Compound  Case  Functional  Remark  ε(0/-1) − E_VBM, 4H-SiC [eV]
N on C's site with added H near the interface of nitrided SiO2 on the polar faces of 4H-SiC  1.4 Å inside 4H-SiC at interface 1 with nitrided SiO2 (Si face, (0001))  HISS  one site in one model; the same calculation in HSE06 missed its lab check  3.57